Simulation summary

Task: estimate the AM05 result for In5GaAs2Sb4 (space group #5).
Answer: calculated bandgap 0.00 eV

Q: What does r2SCAN+D3(BJ) give for Ba2Zn2O2SeTe (space group P3m1) (remark: without LO-TO splitting)?
A: The top zone-centre optical mode is 589 cm⁻¹.